Computed values

Compound & Symmetry & Method & Remark & Result \\
\hline
tetragonal TiNi4Cu3 & I4/mmm, #139 & PET-OMat-S (machine-learned potential) & - & lowest optical phonon at the zone centre (negative if imaginary) 146.1 cm⁻¹ \\
tetragonal MnFeAl & P4/nmm, #129 & DFT-r2SCAN & doubtful & lowest optical phonon at the zone centre (negative if imaginary) 143.1 cm⁻¹ \\
monoclinic Ga3Al2NP4 & Cm, #8 & SevenNet-0 (machine-learned potential) & - & lowest optical phonon at the zone centre (negative if imaginary) 78.56 cm⁻¹ \\
monoclinic InAlPSb & P2_1/m, #11 & DFT-PBEsol & - & lowest optical phonon at the zone centre (negative if imaginary) 20.45 cm⁻¹ \\
tetragonal Cs2PtF4Cl2 & I4/mmm, #139 & DFT-PBEsol & - & lowest optical phonon at the zone centre (negative if imaginary) 29.35 cm⁻¹; mean electronic relative permittivity 2.837; long-wavelength refractive index (mean over directions) 1.685 \\
K2Li3Br5 & C2/m & DFT-PBEsol & - & lowest optical phonon at the zone centre (negative if imaginary) 44.63 cm⁻¹ \\
orthorhombic ordered In0.8Ga0.2Te & Immm, #71 & PET-MAD-S 1.6 (machine-learned potential) & - & lowest optical phonon at the zone centre (negative if imaginary) 33.47 cm⁻¹ \\
Rb2HgGeSe4 & I-4 & DFT-PBEsol & - & lowest optical phonon at the zone centre (negative if imaginary) 16.00 cm⁻¹ \\
tetragonal Na4InBr5 & I4/m, #87 & DFT-PBEsol & - & lowest optical phonon at the zone centre (negative if imaginary) 27.17 cm⁻¹ \\
Mo2S2SeTe & C2/m & rVV10 & - & lowest optical phonon at the zone centre (negative if imaginary) 21.53 cm⁻¹ \\
rhombohedral SrCuBi & R3m, #160 & PET-OMat-S (machine-learned potential) & - & lowest optical phonon at the zone centre (negative if imaginary) 45.30 cm⁻¹ \\
cubic Cs2AgRhF6 & Fm-3m, #225 & SevenNet-l3i5 (machine-learned potential) & - & lowest optical phonon at the zone centre (negative if imaginary) 64.00 cm⁻¹ \\
hexagonal YPtSn & P-62m, #189 & PET-OMat-S (machine-learned potential) & - & lowest optical phonon at the zone centre (negative if imaginary) 71.60 cm⁻¹ \\
Sr2GaNbO6 & I4/m & DFT-PBEsol & - & lowest optical phonon at the zone centre (negative if imaginary) 24.42 cm⁻¹; mean electronic relative permittivity 4.795; long-wavelength refractive index (mean over directions) 2.190; birefringence (extraordinary less ordinary index) 0.013 \\
orthorhombic Mg5Sb & Cmmm, #65 & MACE-MPA-0 (machine-learned potential) & - & lowest optical phonon at the zone centre (negative if imaginary) 64.17 cm⁻¹ \\
hexagonal MnAl5 & P6_322, #182 & DFT-PBEsol & - & lowest optical phonon at the zone centre (negative if imaginary) 138.0 cm⁻¹ \\
hexagonal Hf4AuSnN2 & P-6m2, #187 & DFT-PBEsol & - & lowest optical phonon at the zone centre (negative if imaginary) 50.77 cm⁻¹ \\
monoclinic LaMoO4 & C2/c, #15 & DFT-PBEsol & - & lowest optical phonon at the zone centre (negative if imaginary) 105.1 cm⁻¹ \\
tetragonal MgYPd2 & P4/mmm, #123 & DFT-PBEsol & - & lowest optical phonon at the zone centre (negative if imaginary) 101.5 cm⁻¹ \\
LaYAg2 & Fm-3m & PET-MAD-S 1.6 (machine-learned potential) & - & lowest optical phonon at the zone centre (negative if imaginary) 58.35 cm⁻¹ \\
rhombohedral CoPt3Cu3 & R3m, #160 & DFT-PBEsol & - & lowest optical phonon at the zone centre (negative if imaginary) 34.71 cm⁻¹ \\
Ta5Rh4Pd & P4/mmm & DFT-PBEsol & - & lowest optical phonon at the zone centre (negative if imaginary) 46.97 cm⁻¹ \\
tetragonal IrAu2Zn5 & I4/mmm, #139 & DFT-PBEsol & - & lowest optical phonon at the zone centre (negative if imaginary) 49.86 cm⁻¹ \\
monoclinic Rb2CdZn2O4 & C2/m, #12 & DFT-PBEsol & - & lowest optical phonon at the zone centre (negative if imaginary) 43.36 cm⁻¹ \\